First-principles data

- CdZrO3 crystallized in a perovskite lattice, single-domain R3c phase at 0 K, strain fixed at the stress-free geometry, pseudocubic a ≤ b ≤ c: r²SCAN+rVV10 with PBEsol's Born charges and ε∞ (remark: not checked against measurements) secant permittivity along c between ±1 MV/cm 27.1, induced polarization P_ind at E = 1 MV/cm (along c, stiffer polarity) 2.26 μC cm⁻², stored energy density U for a 1 MV/cm field in the less polarizable sense of the c axis 1.09 J/cm³, polarization change ΔP from 0 to 1 MV/cm along the softer of the ±c directions 2.36 μC cm⁻², capacitive energy density at a c-axis field of 1 MV/cm (dielectrically softer polarity) 1.21 J/cm³
- rutile TiO2 with 4 Ti replaced by Al and 2 oxygen vacancies in a supercell of 16 formula units, lowest arrangement found, stress-free, space group C2/m, the ideal rutile cell's axes a ≤ b, single domain at 0 K and fixed strain: DFT (PBEsol) (remark: the same calculation in r2SCAN+rVV10 missed its lab check; undoped rutile TiO2 comes out much too soft) secant permittivity along c between ±1 MV/cm 50.6, induced dipole moment per unit volume along c in a 1 MV/cm field 4.39 μC cm⁻², Wst (1 MV/cm, E ∥ c) 2.18 J/cm³